DFT results

Calculations on the (001) surface plane of bunsenite (nickel oxide) (8.4 Å film) with vdW-DF-cx (remark: not the ground state; doubtful: it includes the strain energy of another functional's geometry) yield a γ_surf of 1.28 J m-2.
With DFT-r2SCAN, we obtain for GaAl2P3 [P3m1] an average volume per atom of 20.6 Å^3/atom.
With vdW-DF, we obtain for the (11-20) surface plane of LaCo2Ge [R-3m] (6.1 Å film) a work function of 3.12 eV.
With DFT (LDA), we obtain for a 2D form of ZrTiTe4 a work function of 5.17 eV.
With rev-vdW-DF2, we obtain for a neutral Se interstitial in NbSeTe [P3m1] (36-atom cell, from the pure elements) (remark: doubtful: it includes the strain energy of another functional's geometry) an E_form of 2.22 eV.
With DFT-r2SCAN, we obtain for a (0001) thin film of titanium (about 9 Å thick, with Ta for the outermost Ti) a work function of 5.04 eV.
Calculations on a 2D form of Ni2Ga2S4BrCl3 with DFT-r2SCAN yield a work function of 5.90 eV.
With PBE+D3(BJ), we obtain for a 2D form of Ga2TeSe [R3m] (1 layer) a formation energy per atom of -0.35 eV per atom.
Calculations on a neutral Cl interstitial in Ca3AsCl3 [Pm-3m] (28-atom cell, from the pure elements) with AM05 (remark: doubtful: it includes the strain energy of another functional's geometry) yield an E_form of -0.17 eV.
Calculations on a neutral W vacancy in δ-tungsten mononitride [P-6m2] (36-atom cell, W-rich) with RPBE (remark: doubtful: it includes the strain energy of another functional's geometry) yield an E_form of -3.72 eV.
Calculations on HfZr2TiSe8 [P2/m] with rev-vdW-DF2 yield a D(E) averaged from about 0.4 eV below to about 0.4 eV above EF of 0.222 states/eV per atom.
With EAM (force field), we obtain for the (001) surface plane of niobium (11.4 Å film) a γ_surf of 2.36 J m-2. As measured, Nb (Im-3m) has a mean surface energy of 2.1 J/m² (high temperature, printed temperature unit doubtful).
With DFT-PBE, we obtain for the (10-10) surface plane of w-boron nitride (11.0 Å film) (remark: doubtful: it includes the strain energy of another functional's geometry) a γ_surf of 1.97 J m-2.
With EAM (force field), we obtain for CoCu3 [Fm-3m] an average volume per atom of 12.2 Å^3/atom.
With DFT-PBEsol, we obtain for the (100) surface plane of Fe2AlB2 MAB phase (5.8 Å film) a γ_surf of 3.29 J m-2.
Calculations on the (11-20) surface of nickeline (NiAs) [P63/mmc] (3.6 Å film) with revPBE yield a D(E) averaged from about 0.4 eV below to about 0.4 eV above EF of 0.561 states/eV per atom.
With DFT-PBE, we obtain for the (100) surface plane of Mg4ZnS5 [C2/m] (15.9 Å film) a mean distance to the closest neighbouring atom of 2.460 Å, a distance between the top and bottom atomic planes of the slab of 15.34 Å and a shortest interatomic distance of 2.268 Å.
Calculations on alpha-cristobalite silica [P43212] with HSE06@PBE yield a theoretical band gap of 7.41 eV. Measurements on SiO2 (amorphous, fused silica) find a band gap of 9.0 eV (298 K).
With DFT (LDA), we obtain for the (001) surface plane of Sr2CuO4 [I4/mmm] (12.1 Å film) a work function of 4.11 eV.
Calculations on the (100) surface of rutile HfO2 [P42/mnm] (12.0 Å film) with DFT-r2SCAN yield a conduction band minimum below the vacuum level of 3.49 eV. In the lab, HfO2 (phase not stated) shows an electron affinity of 2.7 eV.
With DFT-PBEsol, we obtain for a N atom occupying an O lattice site (site 3 of 6) in Ga3AlO6 [Cm] (4.17% N) an a of 12.21 Å, a b-axis lattice constant of 3.007 Å, a lattice constant c of 5.777 Å, a mean distance between the dopant and its 4 nearest neighbours of 1.999 Å and a relative change in volume per atom of 0.492 %.
Calculations on a P atom occupying a N lattice site (next to 3 Ta and 3 W) in TaW2CN2 [Cm] (16.7% P) with DFT-PBEsol yield a D(E) averaged from about 0.4 eV below to about 0.4 eV above EF of 0.282 states/eV per atom.
With PBE+D3(BJ), we obtain for BiSbSeTe2 [Pm] (remark: doubtful: the gap is so narrow that the bands may be inverted) a hole effective mass (harmonic mean over directions) of 0.088 m₀.
Calculations on MoRu3 [Fm-3m] with DFT-PBE (remark: doubtful: the cell and its end members may not have kept one structure) yield a ΔH_mix from the Im-3m end members Mo and Ru of -42.13 meV/atom.